1. Mn5Ge in Cmmm: r2SCAN meta-GGA shear modulus 50.5 GPa, Young's modulus 123 GPa, Poisson ratio 0.22, density 6.90 g/cm³, hydrostatic bulk modulus 72.5 GPa, universal anisotropy index 2.4
2. HfPt9Al2 in P4/mmm: r2SCAN meta-GGA shear modulus 97.7 GPa, Young's modulus 259 GPa, Poisson ratio 0.33, density 18.1 g/cm³, hydrostatic bulk modulus 247 GPa, universal anisotropy index 0.24
3. Ti7SiN8 in Fm-3m: r2SCAN meta-GGA shear modulus 177 GPa, Young's modulus 441 GPa, Poisson ratio 0.25, density 5.32 g/cm³, hydrostatic bulk modulus 290 GPa, universal anisotropy index 0.26
4. Er-Cd-Ga compound ErCdGa in P6̄2m, no. 189: r2SCAN meta-GGA shear modulus 56.8 GPa, Young's modulus 137 GPa, Poisson ratio 0.21, density 9.05 g/cm³, hydrostatic bulk modulus 78.4 GPa, universal anisotropy index 0.12